Simulation summary

| Formula | Symmetry | Theory | Remark | Result | experimental value |
|---|---|---|---|---|---|
| NaTaB2O6 | Pmn21 | HSE06 | - | calculated direct band gap 5.89 eV; mass density 3.91 g/cm^3; energy above the convex hull of competing phases 24 meV/atom | - |
| Li₂RaS₄Sn | I4̄2m | r2SCAN | - | calculated direct band gap 3.00 eV | - |
| AgF₆FePd | R3 | r2SCAN+U | - | calculated direct band gap 2.31 eV | - |
| Cs₃(OH)₃·2H₂O | Pm | HSE06 | - | calculated direct band gap 5.69 eV | - |
| CsO₈P₂Sb | P3̄ | HSE06 | - | calculated direct band gap 5.43 eV | - |
| alpha-samarium(III) sulfide | - | PBE | 4f levels left out | calculated direct band gap 0.75 eV | band gap = 1.71 eV (orthorhombic) |
| bismuth chloride oxide (BiOCl) | P4/ncc | r2SCAN+rVV10 | - | calculated direct band gap 3.48 eV | BiOCl (P4/nmm): smallest direct gap = 3.5 eV (298 K, optical absorption) |
| La₃NSe₃ | Pnma | r2SCAN | - | calculated direct band gap 1.61 eV | - |
| CrCs₂FeS₄ | C2/m | r2SCAN+rVV10 | - | calculated direct band gap 1.00 eV | - |
| PdICl | R-3 | HSE06 | - | calculated direct band gap 1.72 eV | - |
| Be2As2O7 | Cmmm | HSE06 | - | calculated direct band gap 3.50 eV | - |
| Cs3Sb7 | Cm | HSEsol | - | calculated direct band gap 1.85 eV; mass density 4.48 g/cm^3; energy above the convex hull of competing phases 47 meV/atom | - |
| Fe₂Li₄O₉Zr₂ | Pmma | r2SCAN+U | - | calculated direct band gap 2.63 eV | - |
| CaF₃Tl | R3c | HSE06 | - | calculated direct band gap 5.71 eV; mass density 5.57 g/cm^3; energy above the convex hull of competing phases 21 meV/atom | - |
| AgNO | C2/m | HSE06 | - | calculated direct band gap 3.04 eV | - |
| Ba₂MoO₆Sr | Fm3̄m | HSE06 | - | calculated direct band gap 3.52 eV | - |
| zirconium tetrachloride (ZrCl₄) | P2/c | HSE06 | - | calculated direct band gap 4.93 eV | - |
| O₆PbRa₂Te | R3̄ | HSE06 | - | calculated direct band gap 4.03 eV | - |
| Rb2Se2 | P-62m | HSEsol | - | calculated direct band gap 2.21 eV; mass density 3.66 g/cm^3; energy above the convex hull of competing phases -41 meV/atom | - |
| LiN₂Nb | I4₁/amd | HSE06 | - | calculated direct band gap 0.64 eV | - |
| Br₄InLi₂Rb | Amm2 | HSE06 | - | calculated direct band gap 4.29 eV | - |
| CuF₆Os | R3̄ | r2SCAN | - | calculated direct band gap 0.09 eV | - |
| AlCdInTe₄ | I4̄ | HSE06 | - | calculated direct band gap 1.97 eV; mass density 5.18 g/cm^3; energy above the convex hull of competing phases 0 meV/atom | - |
| Li2MgF4 | P4122 | r2SCAN0 | - | calculated direct band gap 11.57 eV; mass density 2.77 g/cm^3; energy above the convex hull of competing phases 18 meV/atom | - |
| Fe₉Li₇O₁₆ | P222 | r2SCAN+U | - | calculated direct band gap 0.94 eV | - |
| vanadium(III) oxyfluoride (VOF) | Cmmm | HSE06 | - | calculated direct band gap 1.82 eV | - |
| AgTiF5 | C2 | r2SCAN | - | calculated direct band gap 2.92 eV | - |
| Ba₄Cd₃O₄S₃ | P6₃mc | HSE06 | - | calculated direct band gap 3.07 eV | - |
| Ra2TiTaO6 | Fm-3m | HSE06 | - | calculated direct band gap 1.80 eV; mass density 9.20 g/cm^3 | - |
| Br₄SeTl₂ | I4/mmm | HSE06 | - | calculated direct band gap 2.58 eV | - |
| Cl₄Li₂Pd | C2/m | HSE06 | - | calculated direct band gap 2.74 eV | - |
| lithium sodium carbonate (NaLiCO₃) | P6̄ | HSE06 | - | calculated direct band gap 6.47 eV; mass density 2.28 g/cm^3; energy above the convex hull of competing phases -7 meV/atom | - |